Calculated properties

We ran DFT-LDA on In3GaAlP5 (space group Cm) (under 6 GPa) and found that its theoretical band gap is 1.25 eV.
We ran DFT (PBEsol) on B2PAs (space group P-4m2) (under 8 GPa) (remark: without LO-TO splitting) and found that its top zone-centre optical mode is 794 1/cm.
When Hg2STe (space group P3m1) is calculated with Stillinger-Weber (force field) (remark: without LO-TO splitting), the top zone-centre optical mode is 330 1/cm.
We ran r2SCAN meta-GGA on Cs2SeF2Br3Cl (space group Fmm2) (remark: doubtful: the cell and its end members may not have kept one structure) and found that its ΔH_mix relative to Cs2SeF2Cl4 (I4/mmm) and Cs2SeF2Br4 (I4/mmm) is 2.353 meV per atom.
When ordered Sn0.25Ge0.75S2 (space group P1) is calculated with DFT (PBEsol), the total (electronic + ionic) dielectric constant is 9.9.
When Mg2BeHgZn2Te6 (space group C2) is calculated with r2SCAN meta-GGA, the average electronic part of the relative permittivity is 7.237 and the n∞ (orientational average) is 2.690.
When Ti3Cu (space group Pm-3n) is calculated with HSE06 hybrid DFT, the theoretical band gap is 0.00 eV.
We ran HSE12s on TiHfWC3 (space group Imm2) and found that its theoretical band gap is 0.00 eV.
When Si (space group C2/m) (+4.5% biaxial strain in the (001) plane, other dimensions held) is calculated with DFT (PBEsol) (remark: doubtful: the gap is so narrow that the bands may be crossed or inverted), the theoretical Eg^dir is 0.126 eV. In experiments on unstrained Si (Fd-3m), the smallest direct gap is 3.4 eV (300 K).
We ran optB88-vdW on La2NiIr (space group Cm) and found that its electronic DOS in a window of about ±0.4 eV centered on the Fermi energy is 1.057 states/eV per atom and its ΔH_mix relative to LaIr (R-3m) and LaNi (R-3m) is -54.48 meV per atom.
We ran MACE-MPA-0 (machine-learned potential) on In2Ga5N4As3 (space group Cm) and found that its formation energy per atom is -0.13 eV atom⁻¹.
When Cd2HgZn3S6 (space group P3m1) is calculated with optB86b-vdW, the cell volume per atom is 22.6 Å^3/atom.